Simulation summary

Calculations on PtCu3 (Pm-3m) with DFT-PBEsol yield a density of states within about 0.2 eV of the Fermi level of 0.444 states/eV per atom.
With DFT (r2SCAN), we obtain for the (10-10) surface of hcp Ir (P63/mmc) (11.8 Å film) a density of states within about 0.2 eV of the Fermi level of 1.348 states/eV per atom.
With DFT-PBEsol, we obtain for a (111)-oriented surface of Pt (film thickness 11.5 Å) a density of states within about 0.2 eV of the Fermi level of 2.082 states/eV per atom.
Calculations on a (010)-oriented surface of NbW3 (Cmmm, orthorhombic) (film thickness 4.5 Å) with DFT-PBEsol (remark: doubtful) yield a density of states within about 0.2 eV of the Fermi level of 1.066 states/eV per atom.
With DFT-PBEsol, we obtain for NiAs-type SnCu (P63/mmc, hexagonal) a density of states within about 0.2 eV of the Fermi level of 0.329 states/eV per atom and a mean Fermi velocity of 11.56 10⁵ m/s.
Calculations on a (100)-oriented surface of ZrCuSi2 (P4/nmm, tetragonal) (film thickness 3.7 Å) with DFT-PBEsol yield a density of states within about 0.2 eV of the Fermi level of 0.673 states/eV per atom.
Calculations on Ag (R-3m, rhombohedral) with DFT (r2SCAN) yield a density of states within about 0.2 eV of the Fermi level of 0.271 states/eV per atom and a mean Fermi velocity of 13.63 10⁵ m/s.
With AM05, we obtain for a (001)-oriented surface of Au2Ni3Sn2 (C2/m, monoclinic) (film thickness 5.0 Å) a density of states within about 0.2 eV of the Fermi level of 0.625 states/eV per atom.
With DFT-PBEsol, we obtain for ordered W0.5Mo0.5 (Pmmm, orthorhombic) a density of states within about 0.2 eV of the Fermi level of 0.528 states/eV per atom.
With DFT (LDA), we obtain for the (11-20) surface of Ge2SbAuTe5 (P3m1) (6.3 Å film) (remark: doubtful) a density of states within about 0.2 eV of the Fermi level of 0.253 states/eV per atom.
Calculations on a film with its surfaces parallel to the (100) planes of NbV (ca. 8 Å thick, outermost vanadium exchanged for chromium) with DFT-PBE (remark: doubtful) yield a density of states within about 0.2 eV of the Fermi level of 1.153 states/eV per atom, a spin polarisation near the Fermi level of 23.52 % and a largest spin moment on one atom of 2.212 μB.
With DFT-PBE, we obtain for MnCoPdNi (Pmm2, orthorhombic) a density of states within about 0.2 eV of the Fermi level of 0.790 states/eV per atom, a mean Fermi velocity of 2.872 10⁵ m/s, a spin polarisation near the Fermi level of -41.30 % and a largest spin moment on one atom of 3.311 μB.